Simulation summary

α-aluminium oxide, Hf dopant on an Al site paired with H in an interstitial position, in its lowest form at each charge
functional: HSE
remark: not checked against measurements
trap level Et − Ev (0/-): 7.56 eV
∂(ε(0/-1) − E_VBM)/∂P: 15 meV/GPa
d(EC − ET)/dp, 0/-1 level: 36 meV/GPa

tetragonal InAlP₂ (P-4m2), Ir dopant on an In site
functional: HSE
remark: spin-orbit coupling matters here, and is left out; less sure for a partly filled d or f shell
trap level Et − Ev (+/0): 0.71 eV
trap depth Ec − Et (+/0): 1.56 eV
trap level Et − Ev (0/-): 1.34 eV
trap depth Ec − Et (0/-): 0.93 eV

baddeleyite (zirconium oxide), Sr dopant on a Zr site, net spin 2 μB at charge +2 and 1 μB at charge +1, in a metastable form at charge +1
functional: DD-r2SCAN
remark: the same atoms are lower as another defect; the host itself traps this carrier about as well
trap level Et − Ev (2+/+): 0.80 eV
trap depth Ec − Et (2+/+): 5.21 eV

cubic diamond (carbon), substitutional Cl impurity, net spin 3 μB at charge 0 and 2 μB at charge -1
functional: HSE
remark: the spin is unsure
trap level Et − Ev (0/-): 3.97 eV
trap depth Ec − Et (0/-): 1.32 eV

arsenic atom replacing selenium in a free-standing GaSe monolayer
functional: r2SCAN+rVV10
remark: such values missed their lab check
trap level Et − Ev (+/0): -0.10 eV
trap depth Ec − Et (+/0): 2.69 eV
(+1/0) charge transition level relative to the vacuum level: -6.18 eV
trap level Et − Ev (0/-): 0.93 eV
trap depth Ec − Et (0/-): 1.66 eV
(0/-1) charge transition level relative to the vacuum level: -5.16 eV

cubic Mg₃CdTe₄ (P-43m), Hf dopant on a Mg site, an ordered alloy
functional: HSE
remark: spin-orbit coupling matters here, and is left out; less sure for a partly filled d or f shell; the host's gap may be too narrow
trap level Et − Ev (2+/+): 1.42 eV
trap depth Ec − Et (2+/+): 1.33 eV
trap level Et − Ev (+/0): 2.30 eV
trap depth Ec − Et (+/0): 0.45 eV
trap level Et − Ev (0/-): 2.58 eV
trap depth Ec − Et (0/-): 0.17 eV

zircon-type ZrSiO₄, Al dopant on a Si site paired with a P dopant on a Si site, in its lowest form at each charge
functional: HSEsol
remark: the pair may not be bound; not checked against measurements
trap level Et − Ev (0/2-): 5.97 eV
∂(ε(0/-2) − E_VBM)/∂P: 24 meV/GPa
d(EC − ET)/dp, 0/-2 level: 1 meV/GPa

c-silicon, substitutional Ga impurity paired with Cr in an interstitial position, in its lowest form at each charge
functional: HSE
trap level Et − Ev (+/0): 0.27 eV
∂(ε(+1/0) − E_VBM)/∂P: -1 meV/GPa
d(EC − ET)/dp, +1/0 level: -17 meV/GPa

monoclinic arsenic(III) selenide (P2₁/c), Mn in an interstitial position
functional: HSE
remark: a lower state may be missing; less sure for a partly filled d or f shell; a charge may not be stable; this method missed its lab check
trap level Et − Ev (0/-): 1.68 eV
trap depth Ec − Et (0/-): 0.35 eV
trap level Et − Ev (-/2-): 1.73 eV
trap depth Ec − Et (-/2-): 0.31 eV
trap level Et − Ev (2-/3-): 1.97 eV
trap depth Ec − Et (2-/3-): 0.06 eV

cubic Sc2O3 (Ia-3), vacancy of O, net spin 0 μB at charge +2 and 1 μB at charge +1
functional: DD-r2SCAN
trap level Et − Ev (2+/+): 3.90 eV
trap depth Ec − Et (2+/+): 2.81 eV

m-hafnium dioxide, Al dopant on a Hf site paired with a Nb dopant on a Hf site, in its lowest form at each charge
functional: HSE
remark: the pair may not be bound; its two charges lie on unlike sites or axes; not checked against measurements
trap level Et − Ev (-/2-): 4.70 eV
∂(ε(-1/-2) − E_VBM)/∂P: 24 meV/GPa
d(EC − ET)/dp, -1/-2 level: -24 meV/GPa

an extra W atom in hydrogenated amorphous carbon (a-C:H) with 36% H, mean over cells' lowest sites
functional: PBEsol on r2SCAN geometries
remark: not checked against measurements; the glass is a bond-switching model; an electronic state is unsure
trap level Et − Ev (+/0): 0.05 eV

orthorhombic YF3 (Pnma), C on Y's site
functional: r2SCAN with HSE06 band edges
remark: an unsure finite-size correction; the host's gap may be too narrow; this method missed its lab check
trap level Et − Ev (2-/3-): 6.96 eV
trap depth Ec − Et (2-/3-): 3.30 eV
trap level Et − Ev (3-/4-): 8.22 eV
trap depth Ec − Et (3-/4-): 2.04 eV
trap level Et − Ev (4-/5-): 8.59 eV
trap depth Ec − Et (4-/5-): 1.66 eV

Si2CN4 (Aea2), Au on Si's site
functional: DD-RSH-CAM
remark: spin-orbit coupling matters here, and is left out; less sure for a partly filled d or f shell; a charge may not be stable; the carriers may be the host's own
trap level Et − Ev (4+/3+): 0.45 eV
trap depth Ec − Et (4+/3+): 7.01 eV
trap level Et − Ev (3+/2+): 0.65 eV
trap depth Ec − Et (3+/2+): 6.81 eV

4H-silicon carbide (P6₃mc), Sc dopant on a Si site paired with H in an interstitial position, on the quasi-cubic site of Si, net spin 1 μB at charge -1 and 0 μB at charge -2, in a metastable form at charge -1
functional: r²SCAN
remark: one charge is never the lowest (negative U); this method missed its lab check
trap level Et − Ev (-/2-): 1.01 eV
trap depth Ec − Et (-/2-): 1.60 eV

β-gallia, C dopant on an O site paired with a Zn dopant on a Ga site, in its lowest form at each charge
functional: HSE
remark: the pair may not be bound; its two charges lie on unlike sites or axes; not checked against measurements
trap level Et − Ev (0/-): 3.04 eV
∂(ε(0/-1) − E_VBM)/∂P: 6 meV/GPa
d(EC − ET)/dp, 0/-1 level: 40 meV/GPa